| crystal | space group | system | theory | remark | result |
|---|---|---|---|---|---|
| ZrIrPtZn | I4̄m2, tetragonal | - | vdW-DF-cx | - | calculated band gap 0.00 eV |
| ordered Ba₀.₅Sr₀.₅O₂ | Pmmm, orthorhombic | (1+1) SL | MACE-MPA-0 (machine-learned potential) | - | volume 17.4 Å³ per atom |
| W₄C₃ | Cmmm, orthorhombic | at the lattice parameters of V₄C₃ | r2SCAN | - | mean distance to the nearest neighbour 2.063 Å; mean distance from the W site to its first shell of neighbours 2.085 Å |
| CrAu₂ | P6₃/mmc, hexagonal | - | PBEsol | not the ground state; without LO-TO splitting | highest zone-center phonon frequency 236 cm⁻¹ |
| Sc6RhP2 | P-62m | - | r2SCAN | - | formation energy -0.99 eV per atom |
| Ti₂NiAl₃ | R3̄m, rhombohedral | - | HSE06 | - | shear modulus (Hill average) 102.8 GPa; Young's modulus (Hill average) 247.3 GPa; elastic constant C11 270.8 GPa; elastic constant C12 52.62 GPa; elastic constant C13 78.25 GPa; elastic constant C33 293.8 GPa |
| RbCsSc2Se4 | P-6m2 | - | HSE06 | - | calculated band gap 2.30 eV |
| SrCu2Te2 | I4/mmm | +1.2% uniaxial strain along [100] | BLYP | - | lowest optical phonon at the zone centre (negative if imaginary) -26.57 cm⁻¹ |
| Ga2S3 | Imm2 | -0.5% biaxial strain in the (001) plane | r2SCAN | - | energy relative to the unstrained cell 0.357 meV/atom; mean in-plane stress, positive in tension -0.419 GPa |
| BaSeI | Immm, orthorhombic | at the lattice parameters of BaTeI | r2SCAN | without LO-TO splitting | highest zone-center phonon frequency 279 cm⁻¹ |
| MoRuIrO6 | P3m1 | +1% biaxial strain in the (0001) plane, other dimensions held | r2SCAN | - | calculated band gap 0.00 eV |
| Ge₉C | R3m, rhombohedral | - | r2SCAN | - | density 5.339 g/cm³; mean distance to the nearest neighbour 2.314 Å; lattice constant a 3.884 Å; lattice constant c 47.56 Å; mean distance from the Ge site to its first shell of neighbours 2.395 Å |
| MgIn₃ | Pm3̄m, cubic | - | PET-OMAD-S (machine-learned potential) | - | longitudinal speed of sound in a polycrystal 2.935 km/s; transverse speed of sound in a polycrystal 1.164 km/s; elastic Debye temperature 136.4 K |
| K₅AuAs₂ | R3̄m, rhombohedral | at the lattice parameters of K₅AuP₂ | r2SCAN | - | calculated smallest direct gap 1.647 eV |
| MgBi₂Te₄ | R3̄m, rhombohedral | - | r²SCAN+D3(BJ) | - | lowest optical phonon at the zone centre (negative if imaginary) 28.45 cm⁻¹ |
| Ba2Lu2Ag2SeS5 | Cm | - | TM | - | calculated band gap 1.02 eV |